According to optB88-vdW//rev-vdW-DF2, the dissociation of adsorbed COOH into adsorbed CO and OH on the Al-terminated Al₃Ta(110) surface (remark: the same calculation in rev-vdW-DF2 missed its lab check) has an activation energy from the adsorbed reactant of 0.64 eV. At the ωB97M-V//ωB97X-D3(BJ) level, the gas-phase dissociation GeCl3I⁻ → GeCl2I + Cl⁻ (remark: not checked against measurements) shows an energy change on dissociation at 0 K of 2.35 eV. At the r²SCAN+rVV10 level, the etch step HF(g) → F (on 1 Ir) + H (on 1 O) (HF splitting its H-F bond, starting over Ir and O) on Ir(111), with a quarter layer of O in fcc hollows (2×2) (1.02 nm² cell) shows an interatomic F-H distance in the activated complex (bond cleaved by the reaction) of 1.06 Å and a lower-bound estimate of the imaginary harmonic frequency at the transition state of 339 cm⁻¹. At the ωB97M-V//ωB97X-D3(BJ) level, the gas-phase dissociation FeCpCl(CO)2 → FeCp(CO)2 + Cl (remark: not checked against measurements) shows a bond dissociation energy D_0 of 3.08 eV. According to HSE06 ΔSCF on r²SCAN+rVV10 geometries, a C atom (in C12H30HfN3; bonded to 3 H and C; one of 6 alike) of the adsorbed product of the step O-H* + Hf(NEt2)4 → O-Hf(NEt2)3* + HNEt2 on hydroxylated monoclinic HfO2(-111), with 2.3 terminal OH and 2.3 bridging OH per nm² (coverage 0.76 per nm²) (remark: its lab check passed, but had no case like this; the product may have lower forms) has a binding energy Eb of the carbon 1s level with respect to the vacuum level of the surface without adsorbates (calibrated to one measured line) of 289.68 eV. According to LAK, SrCd2 [Imma] (r2SCAN structure, axes a < b < c) has a specific Sharvin conductance, (001) plane of 0.359 ×10¹⁵ S/m², a specific Sharvin conductance, (100) plane of 0.378 ×10¹⁵ S/m², a specific Sharvin conductance, (010) plane of 0.363 ×10¹⁵ S/m², a specific Sharvin conductance, (110) plane of 0.374 ×10¹⁵ S/m², a specific Sharvin conductance, (101) plane of 0.380 ×10¹⁵ S/m² and a specific Sharvin conductance, (011) plane of 0.367 ×10¹⁵ S/m². According to ωB97M-V/SMD//B3LYP-D4, the aqueous cleavage of the Ge-S bond of Ge(OH)3-SGeH3 (a cluster model of sulfur-passivated germanium) by acid hydrolysis with H3O⁺ (3 further explicit waters, etchant at 1 mol/L, associative path) (remark: this method missed its lab check; the change with temperature is unreliable; probably too high, as the hydronium must stay beside the bond) has a ΔG‡(80 °C, largest rise from reactants or any earlier minimum) of 116.1 kJ/mol, a log10 of the Eyring rate constant per bond (s⁻¹) at 80 °C and 1 M etchant of -4.3, a ΔG‡(160 °C, largest rise from reactants or any earlier minimum) of 133.5 kJ/mol and a log10 of the Eyring rate constant per bond (s⁻¹) at 160 °C and 1 M etchant of -3.1. According to r²SCAN+rVV10 on rescaled r²SCAN geometries, the Clᵢ defect in titanium nitride [No. 225] (most stable site, Cl taken from Cl2 gas) (remark: not checked against measurements; the small cell strains the interstitial, raising its energy) has an energy of solution ΔE_sol (ZPE not included) of 8.39 eV and an impurity solution energy after r2SCAN zero-point correction of 8.44 eV. At the ωB97M-V//ωB97X-D3(BJ) level, the gas-phase dissociative ionization e⁻ + MoCp2 → MoCp⁺ + Cp + 2 e⁻ (remark: not checked against measurements) shows a 0 K thermochemical limit for the reaction of 11.18 eV. At the r2SCAN level, an O atom (bonded to 2 In and 2 Zn; 2.98 Å from the defect) at interstitial H (charge -1; as H on metal; nearest metals Zn at 1.6 Å, In at 2.1 Å, Zn at 2.6 Å, Zn at 2.7 Å and Zn at 3.1 Å) in amorphous In-Ga-Zn-O (In:Ga:Zn = 3:1:2) (remark: not checked against measurements; a learned potential made the glass; usually not the lowest form at this charge; without the cell's charged background, about 0.2 eV higher per unit of positive charge; with the core hole its sign may differ) shows an initial-state O 1s core-level shift (CLS) from the mean O binding energy in the defect-free film of 0.23 eV and an initial-state ΔBE(O 1s) vs. the same atom without the defect of 0.10 eV. According to LAK + Boltzmann transport with a constant mean free path, V₃GeC [No. 63] (r2SCAN structure, axes a < c < b) (remark: not checked against measurements) has a transverse orbital magnetoresistance Δρ/ρ at Bλ = 100 T nm (averaged over three axes) of 2.2 %, a transverse orbital magnetoresistance Δρ/ρ at Bλ = 1000 T nm (averaged over three axes) of 48 %, a longitudinal orbital MR ratio [ρ(B) − ρ(0)]/ρ(0) at Bℓ = 100 T nm, three-axis mean of 0.80 % and a longitudinal orbital MR ratio [ρ(B) − ρ(0)]/ρ(0) at Bℓ = 1000 T nm, three-axis mean of 15 %. At the HSE06 on r²SCAN geometries level, an O atom (bonded to 2 In and 1 Ga; 2.74 Å from the defect) at an O vacancy holding one H (charge -1; as H on metal; the missing O was bonded to 2 In and 2 Ga; nearest metals Ga at 2.1 Å, In at 2.4 Å, Ga at 2.4 Å, In at 2.8 Å and In at 3.2 Å) in melt-quenched amorphous InGaZnO₄ (quench rate 270 K/ps) (remark: such values missed their lab check; a learned potential made the glass; it may ionize in a larger cell; metals trap two of the electrons, and in HSE06 such forms are almost never as stable as charge +1; includes a lasting rearrangement of the glass) shows a ¹⁷O quadrupole coupling C_Q (eQV_zz/h) of 5.06 MHz. According to rev-vdW-DF2, I atom transfer from adsorbed SiI₃N(CH₃)₂ to the Si-terminated C54-TiSi₂(111) surface, leaving SiI₂N(CH₃)₂* has a stretched Si-I bond length in the TS geometry (bond breaking) of 2.77 Å, a modulus of the imaginary harmonic frequency of the transition structure on a rigid slab of 32 cm⁻¹, a net Bader charge on the adsorbate in the activated complex of -0.37 e and a zero-point energy contribution to the forward activation barrier of -0.01 eV. According to r2SCAN, hydrogen interstitial near the heterointerface of an amorphous HfO₂ film on amorphous In₃GaZn₂O₈ (0.8 Å into the amorphous In3GaZn2O8 from interface 2, bonded to 1 O at charge +1, bonded to 1 In at charge -1) (remark: one site in one model; one charge is only metastable; the same calculation in HSE06 missed its lab check) has a Fermi level above the amorphous In₃GaZn₂O₈ VBM at which charge states +1 and -1 have equal formation energy of 2.66 eV. At the PBE0-D3(BJ)/SMD//B3LYP-D4 level, H₃O⁺-assisted hydrolytic Si–C bond rupture in aqueous medium (Si(OH)₃-CH₂SiH₃ cluster for SiC or SiCO) (3 further explicit waters, etchant at 1 mol/L, dissociative path) (remark: this method missed its lab check; probably too high, as the hydronium must stay beside the bond) shows a ΔG‡(25 °C, largest rise from reactants or any earlier minimum) of 153.4 kJ/mol and a log10 of the Eyring rate constant per bond (s⁻¹) at 25 °C and 1 M etchant of -14.1. According to a mean-field microkinetic model on optB88-vdW//rev-vdW-DF2 (worse than guessing on published processes), thermal Rh ALD (precursor: Rh(COD)Cp, reactant: O₂, substrate: Rh(111)) (doses: 10 Pa for 2 s then 100 Pa for 10 s, with 5 s purges, cod: 1,5-cyclooctadiene) (remark: this model missed its lab check; the model has no sink for the precursor's carbon, so any that stays limits growth; no sign that the precursor is stable) has a maximum deposition temperature within the ALD window, scanned from 50 to 400 °C of 400 °C. At the ωB97M-V/SMD//B3LYP-D4 with 12 explicit outer waters level, the complexation equilibrium [Al(C₂H₅NO₂)(OH)(H₂O)₄]²⁺ + C₂H₄NO₂⁻ ⇌ [Al(C₂H₄NO₂)₂(H₂O)₂]⁺ + 3 H₂O in water (ligand, in any protonation state: glycinate) (remark: this method missed its lab check; the method's mean absolute error on like measurements is 1.8 log units) shows a log10 K_assoc at T = 25 °C of 9.5 and a ΔG° of reaction at 25 °C of -54.0 kJ/mol. According to PBEsol ΔSCF on r²SCAN geometries, an Al atom (bonded to 5 O at 1.78 to 2.09 Å; 2.1 Å from the defect's centre; 3.8 Å into the amorphous Al2O3 from the electrode's outer plane) at interstitial H (2.5 Å into the amorphous Al2O3 from the electrode's outer plane) in a stack of amorphous Al2O3 between TiN(001) electrodes with 5.2 more O per nm² (remark: atoms' shifts narrowly missed their lab check; one small model of the interface; the stack has a lower, rebuilt form; the oxide's binding energies are probably too high) has a Fermi-level-referenced Al 2p binding energy (calibrated with one measured line) of 74.65 eV. At the PBEsol on HSE06 geometries level, Ti on Si's site in beta-Si3N4 [P63/m] (charge -2, spin 1, about Cs symmetry, nucleus: Ti with 5 N at 1.96 to 2.67 Å, part of the defect and with the most spin) (remark: not checked against measurements; the sign means little, as η is near 1) shows a quadrupole coupling constant eQV_zz/h for titanium-47 of -27.3 MHz. At the ωB97M-V/SMD//B3LYP-D4 level, Al–N bond cleavage by aqueous HCl in [Al(OH)₃–NH₂]⁻ (a cluster model of AlN in alkaline solution) (3 further explicit waters, etchant at 1 mol/L, its parts already together, a path on which the metal first binds the new group) (remark: this method missed its lab check; includes the metal's uptake of water; the metal may hold too few waters) shows a relative electronic energy of the pre-reactive complex (separated reactants set to zero) of -175.7 kJ/mol, an electronic energy of the Al–Cl bond-forming first transition state with respect to the separated reactants of -165.8 kJ/mol, an INT electronic energy vs. separated reactants (non-water ligand added to metal, target bond unbroken) of -171.7 kJ/mol, an electronic energy of the aluminum–nitrogen bond cleavage transition state (TS2) referenced to the infinitely separated reactants of -130.6 kJ/mol and an electronic energy of the post-reactive complex measured from the reactants at infinite separation of -144.9 kJ/mol. At the ωB97M-V//ωB97X-D3(BJ) level, the gas-phase dissociative ionization e⁻ + InMe2(OH2) → InMe(OH2)⁺ + CH3 + 2 e⁻ (remark: not checked against measurements) shows a 0 K thermochemical limit for the reaction of 7.98 eV. At the HSE06 ΔSCF on r²SCAN geometries level, the Si_C-Fᵢ complex in 4H-silicon carbide (4H polytype, charge -1, on the C site with 4 Si at 1.88 to 1.90 Å, atom: F with 4 Si at 1.86 to 2.23 Å and 5 C at 2.28 to 2.36 Å, part of the defect) (remark: such values missed their lab check, which had only other elements) shows a F 1s core-level binding energy shift relative to substitutional F on the C site in charge state +1 of -3.12 eV. At the HSE06 on r²SCAN geometries level, an O atom (bonded to 3 Ga; 3.40 Å from the defect) at interstitial H (charge -1; as H on metal; nearest metals Ga at 1.5 Å, Ga at 2.9 Å, Ga at 2.9 Å, Ga at 3.0 Å and Ga at 3.3 Å) in Ga₂O₃ with an amorphous structure (remark: such values missed their lab check; a learned potential made the glass; usually not the lowest form at this charge) shows a ¹⁷O quadrupole coupling C_Q (eQV_zz/h) of 6.15 MHz. According to r²SCAN + T-matrix and Boltzmann transport, the Fᵢ defect in diamond cubic silicon (charge -1, no free-carrier scattering, 1e20 defects/cm³) (remark: this method missed its lab check on dopants that give free carriers) has a lattice thermal conductivity κL at 300 K with the defect modeled as a massless force-constant perturbation of 116 W m-1 K-1. At the DD-PBE0 level, the chlorine-on-oxygen substitutional defect in amorphous indium-gallium-zinc oxide (In:Ga:Zn molar ratio of 2:2:1) (at an O site originally bonded to Ga at 1.83 Å, Ga at 1.87 Å, In at 2.19 Å) (remark: a learned potential made the glass; not checked against measurements; one site in one model) shows a (+1/−1) CTL below the CBM of 0.12 eV. According to RPBE//r²SCAN+rVV10, the etch step *AlCl2 + *Cl → AlCl3(g) (the Al is an adatom, and takes Cl from the terrace) on Al(111) with 0.9 Cl per nm² on its terrace (1.10 nm² cell) (remark: not checked against measurements) has a ΔE_rxn including desorption of the products of 0.17 eV, a reaction energy to the adsorbed products, before desorption of -0.25 eV and an energy change on desorption of the gaseous product of 0.42 eV. At the HSE06 on r²SCAN geometries level, an O atom (bonded to 3 In; 3.79 Å from the defect) at interstitial H (charge -1; as a hydroxyl; nearest metals Zn at 2.5 Å, Zn at 2.6 Å, Zn at 2.6 Å, In at 2.9 Å and In at 2.9 Å) in amorphous In-Ga-Zn-O (In:Ga:Zn = 5:1:3) (remark: such values missed their lab check; a learned potential made the glass; metals trap two of the electrons, and in HSE06 such forms are almost never as stable as charge +1; includes a lasting rearrangement of the glass) shows a ¹⁷O quadrupole coupling C_Q (eQV_zz/h) of 6.36 MHz. According to PBEsol, tetragonal (P42/nmc) Hf₀.₅Zr₀.₅O₂:La with La at a cation-site fraction of 12.5% and compensating V_O at an O-site fraction of 3.12% (clamped to the polar phase's (111) plane at +2% biaxial strain, in its own lowest orientation, one quasi-random Hf14Zr14La4O62 cell) (remark: not checked against measurements; the tetragonal cell is distorted, and is tetragonal only on average) has a min(apc, bpc, cpc) of 5.192 Å, a pseudocubic lattice parameter bpc, with apc ≤ bpc ≤ cpc of 5.196 Å and a length of the longest pseudocubic cell edge of 5.200 Å. At the LAK on r²SCAN geometries level, tantalum-doped R3m InGaZnO₄ with a dopant concentration of 3.1×10²¹ cm⁻³ (25% of the zinc sites) (crystal with Ga and Zn in separate layers, periodic array of neutral dopants, at the undoped r2SCAN lattice, site symmetry m, no spin-orbit coupling) (remark: not checked against measurements) shows a theoretical energy gap of the pure host crystal of 1.981 eV. At the scalar-relativistic r²SCAN level, an isolated N⁰–Hf⁰ atom pair (lowest electronic state found) shows an energy of the next electron configuration found above the lowest at 0.2 Å separation of 0.13 eV, an energy of the next electron configuration found above the lowest at 0.25 Å separation of 1 eV, an energy of the next electron configuration found above the lowest at 0.4 Å separation of 0.87 eV, an energy of the next electron configuration found above the lowest at 0.45 Å separation of 0.19 eV, an energy of the next electron configuration found above the lowest at 0.5 Å separation of 0.89 eV and an energy of the next electron configuration found above the lowest at 0.7 Å separation of 0.87 eV. According to r²SCAN on HSE06 geometries, the V_Zr defect in ordered Hf₀.₅Zr₀.₅O₂ [No. 7] (polar orthorhombic phase, Hf and Zr in alternate (001) planes, charge -3, spin 1/2, about C1 symmetry, nucleus: O with 1 Hf at 2.12 Å, 1 Zr at 2.13 Å and 1 O at 2.20 Å, with the most spin) (remark: this charge is never the stable one; in a test radical the isotropic part was over 25% off the all-electron value) has an isotropic hyperfine interaction with the oxygen-17 nucleus of -92.3 MHz and an axial component of the ¹⁷O hyperfine tensor, (A∥ − A_iso)/2 of -118 MHz. According to ωB97M-V//ωB97X-D3(BJ), the gas-phase dissociative electron attachment e⁻ + ZnMeEt → ZnMe + C2H5⁻ (remark: not checked against measurements) has a 0 K thermochemical limit for the reaction of 3.13 eV.